First-principles data

Q: What does r²SCAN give for a (0 1 0) slab of bismuth tantalum oxide (BiTa3O9) (space group Pc)?
A: The ionization potential (IP) is 7.5 eV.

Q: What does HSE06 give for TlPdSe2 (space group R-3m)?
A: The mean atomic volume is 30 Å³/atom.

Task: estimate the r²SCAN result for zinc hafnium nitride (ZnHfN2) (space group Pna2_1).
Answer: static ε_r 12

Task: estimate the Boltzmann equation in r²SCAN result for LaSn6Ru3IrTe6 (space group R-3).
Answer: proportion of κ_L due to wave-like phonon tunnelling at 300 K (Boltzmann equation, r2SCAN) 28.00 %, lattice thermal conductivity anisotropy ratio κ_max/κ_min at 300 K (BTE, r2SCAN) 1.09, smallest principal value of the lattice thermal conductivity tensor at 300 K from the Boltzmann transport equation with r²SCAN 0.82 W/(m·K), average relative linewidth ⟨Γ/ω⟩ at 300 K from the r2SCAN phonon Boltzmann equation 3.30 % and directionally averaged lattice contribution to the thermal conductivity at 300 K (DFT, r2SCAN) 0.84 W/(m·K)

Q: What does r²SCAN give for Cr3CN2 (space group P-6m2) (remark: the magnetic order is undecided)?
A: The maximum magnetic moment on an individual atom is 0.56 Bohr magnetons, the saturation magnetisation μ_0M_s is 0.32 T, the Fermi-level spin polarization magnitude is 30 % and the min(E_non-FM) − E_FM is 3.2 meV per magnetic atom.

Task: estimate the HSE06 result for antifluorite Li2Te.
Answer: net magnetic moment μ 0.0 μ_B/atom

Task: estimate the r²SCAN result for tantalum zinc aluminum germanide (Ta2Zn3Al14Ge) (space group I4/mmm).
Answer: intermediate principal plasma energy normalized to the largest 1, flat-surface solar absorptance 22 %, light transmittance τ_v of a layer of thickness 10 nm under daylight illumination 13 %, plasmonic figure of merit −ε′/ε″ at 633 nm 0.68, reflectance at 633 nm 73 % and absolute reflectance anisotropy between polarizations at 633 nm 9 points

Task: estimate the r²SCAN result for LaAg8In4 intermetallic (space group I4/mcm).
Answer: ρ 8.72 g cm⁻³, E_compound − E_competing phases 47 meV/atom, cohesive energy E_c 2.96 eV per atom and DOS at E_F 0.45 per eV per atom

Task: estimate the r²SCAN result for LiCaN (space group P213) (no spin).
Answer: mean atomic volume 14 Å³/atom

Task: estimate the r²SCAN+rVV10 with independent particles and HSE06's gap, at long wavelengths result for NaSi2N3 (space group Cmc2_1) (gap: HSE06, wavelength: 589, thickness: 500).
Answer: static refractive index in the independent-particle approximation 1.93 and zero-frequency birefringence at the independent-particle level 0.051

Q: What does r²SCAN give for ruthenium aluminum silicide (Ru4AlSi3) (space group Im-3m)?
A: The formation energy per atom is -0.7 eV per atom.

Task: estimate the r²SCAN result for SrGe2 (space group I41/amd).
Answer: bulk modulus K 48 GPa

Q: What does r²SCAN+rVV10 give for Pr4InTe3 (space group Pm-3m)?
A: The width of the spectral range with hyperbolic behavior is 0.00 eV, the chroma C* is 5, the lightness L* is 64, the a* value is -2, the b* value is 4 and the lowest principal plasma energy is 3.06 eV.

Q: What does r²SCAN give for tungsten oxide (WO3) (space group P2_1/c)?
A: The static ε_r is 36.
When WO3 (monoclinic, P21/c) is measured, the static permittivity is 1000 (298 K, approximate value).

Q: What does HSE06 give for Ga2(CN2)3 (space group R-3c)?
A: The calculated min. direct gap is 3.10 eV, the bandgap calculated with spin–orbit coupling (SOC) is 3.07 eV, the ρ is 3.40 g cm⁻³ and the E_compound − E_competing phases is 230 meV/atom.

Task: estimate the r²SCAN0, of the electrons alone, at long wavelengths result for rubidium rhenium oxide (Rb3ReO5) (space group P-1).
Answer: RI 1.585 and Δn 0.051